DFT results

## ordered GaTe0.5Se0.5, isolated sheet, +1% in-plane biaxial strain
revPBE results
remark: doubtful
electron affinity: 4.36 eV